gaseous Co(dmae)3, dmae: 2-dimethylaminoethoxo by ωB97M(2)//PBE0-D3(BJ) (remark: a ground state's spin is unsure) → energy of the quintet relative to the triplet 37.8 kJ/mol, energy of the broken-symmetry singlet relative to the triplet 9.9 kJ/mol
amorphous InGaZnO4 of low density (5.53 g/cm³), H atom (neighbours Zn at 1.75 Å (which has 2 O), In at 1.80 Å (5 O); nearest O at 2.67 and 2.70 Å) at an O vacancy holding one H (charge -1; as H on metal; the missing O was bonded to 2 In, 1 Ga and 1 Zn; nearest metals Zn at 1.6 Å, In at 2.0 Å, In at 2.7 Å, Ga at 3.3 Å and Zn at 3.4 Å) by LAK on r2SCAN geometries (remark: such values missed their lab check, which had only other elements; a learned potential made the glass; metals trap two of the electrons, and in HSE06 such forms are almost never as stable as charge +1; includes a lasting rearrangement of the glass) → quadrupole coupling C_Q of ²H 0.061 MHz, field-gradient asymmetry η 0.32
2×1-reconstructed Si(001), otherwise H-terminated, reaction C2H4(g) → C2H4* (addition to dangling bonds; one C atom bonds to each site) at the two atoms of one dimer (bare Ge and bare Ge), lateral cell area of 2.36 nm² by transition-state theory on ωB97M-V//r2SCAN+rVV10 with a CCSD(T) cluster correction (remark: r2SCAN+rVV10 missed its lab check on barriers) → log10 of the rate constant of crossing the barrier in s⁻¹ (from the adsorbed state, 800 °C) 10.2, log10 of the rate constant of crossing the barrier in s⁻¹ (from the adsorbed state, 1000 °C) 10.5
CNH(ads) on hex. MoSi2(10-11) (Si-term.) by r2SCAN+rVV10//rev-vdW-DF2 (remark: the same calculation in rev-vdW-DF2 missed its lab check) → formation energy (against CH4(g), NH3(g) and H2(g)) 1.63 eV
Ga2O3 in the amorphous phase, Ga atom (bonded to 4 O at 1.82 to 1.87 Å) (the 2nd highest in coupling of 3 such), pristine structure from quench run 2 by DFT-r2SCAN (remark: such values missed their lab check; a learned potential made the glass) → quadrupole coupling C_Q of ⁷¹Ga -13.5 MHz, field-gradient asymmetry η 0.52
TiN(111) covered by 2/3 ML O + 1/3 ML OH, both on the N sites that continue the bulk lattice, surface O atom (bonded to 3 Ti; accepting an H bond from N; 0.1 Å below the adsorbate-free surface's top heavy atom) beside intact adsorbed NMe3, at a coverage of 1.08/nm² by RPBE ΔSCF on r2SCAN+rVV10 geometries (remark: its lab check passed, but had no case like this; an idealized termination; the hole is probably overscreened in this small cell) → core-level O 1s binding energy (from the Fermi level, calibrated to one measured line) 530.57 eV
gas-phase protolytic ligand exchange between TiF4 and (CH3)3CNH2 forming Ti((CH3)3CNH)F3 and HF by ωB97X-D3(BJ) → activation entropy at 298 K and 1 bar (from separated reactants, singlet path) -161.7 J/(mol K), zero-point contribution to the activation enthalpy (from separated reactants, singlet path) -2.2 kJ/mol
initially bare α-Al2O3(0001) slab carrying 10.2 adsorbed HCl per nm², A = 1.37 nm² per surface cell by r2SCAN+rVV10 (remark: a rebuilt layer, which a real surface needn't reach) → highest occupied level of the slab's upper half (relative to vacuum) -8.23 eV, lowest unoccupied level of the slab's upper half (relative to vacuum) -2.22 eV